DFT results

tetragonal Al₈HoMn₄ (space group #139), single tellurium impurity atom
functional: r2SCAN meta-GGA
remark: it replaces Al; with a chemical potential of -0.23 eV for the replaced atom
solution enthalpy referenced to the pure solute element: 1.07 eV

Ba2AlS4 (space group P-1), (100) surface, ending in S over AlS, from the bulk band edges
functional: HSE06 hybrid DFT
ionization energy: 5.56 eV

olivine-type Mg2SiS4 (space group Pnma), interstitial Si
functional: r2SCAN with HSE06 band edges
transition level ε(4+/2+) measured from the VBM: 1.20 eV
transition level ε(4+/2+) measured down from the CBM: 2.83 eV
transition level ε(2+/0) measured from the VBM: 2.03 eV
transition level ε(2+/0) measured down from the CBM: 1.99 eV
acceptor ionization energy (0/1-): 2.95 eV
transition level ε(0/1-) measured down from the CBM: 1.08 eV

tetragonal AuGa₂Sc₂(100) surface (space group #127), top layer Sc, then Ga
functional: r2SCAN meta-GGA
directionally averaged tensile surface stress: 3.8 N/m

2H-WS2 (space group P63/mmc), Ru on W's site
functional: r2SCAN+rVV10 with HSE06 band edges
transition level ε(1+/0) measured from the VBM: 0.48 eV
donor ionization energy (1+/0): 1.09 eV
acceptor ionization energy (0/1-): 1.36 eV
transition level ε(0/1-) measured down from the CBM: 0.22 eV

cubic ordered In₀.₈₇₅Al₀.₁₂₅P (space group #216), Mg replacing Al
functional: r2SCAN+rVV10 with HSE06 band edges
acceptor ionization energy (0/1-): 0.06 eV
transition level ε(0/1-) measured down from the CBM: 1.64 eV

orthorhombic Au₃Tm(100) surface (space group #59), top layer Au3Tm, then Au3Tm
functional: r2SCAN meta-GGA
outward relaxation of surface Tm atoms relative to the slab center: -0.13 Å
outward relaxation of surface Au atoms relative to the slab center: 0.04 Å

orthorhombic CaN₂Si (space group #61), Si antisite on the N site, 8c lattice site at (0.15, 0.72, 0.04) in reduced coordinates
functional: r2SCAN with HSE06 band edges
remark: further charges may be stable
emission FWHM at 300 K for hole capture in charge state -1: 0.55 eV

cubic Ca₂FN(210) surface (space group #227), top layer Ca, then Ca₂N₂F₂, from the bulk band edges
functional: r2SCAN meta-GGA
EA: 0.76 eV

melilite-type Ba₂Ge₂MgO₇(001) surface, top layer 2 Ba, then 2 O
functional: r2SCAN meta-GGA
directionally averaged tensile surface stress: -0.5 N/m

V9Te8 (space group P1)
functional: r2SCAN meta-GGA
first-neighbor distance r(V–V): 2.60 Å
V–Te nearest-neighbor distance: 2.73 Å

tetragonal Ag₂BeSe₄Si(110) surface (space group #82), top layer a half-occupied layer of AgBe, then Se, from the bulk band edges
functional: HSE06 hybrid DFT
ionization energy: 6.13 eV

cubic ordered Cd₀.₇₅Zn₀.₂₅S(100) surface (space group #215), top layer a half-occupied layer of Cd, then 2 S, from the bulk band edges
functional: HSE06 hybrid DFT
EA: 3.79 eV

tetragonal BPSi₂(001) surface (space group #122), top layer BP, then 2 Si, from the bulk band edges
functional: r2SCAN meta-GGA
ionization energy: 5.24 eV

CaCu5-type Co₅La(10-10) surface (space group #191), top layer Co, then 2 Co
functional: r2SCAN meta-GGA
workfunction: 4.83 eV

FeInO₃ (space group #167), substitutionally disordered alloy
functional: r2SCAN+U
V/N: 11.5 Å3/atom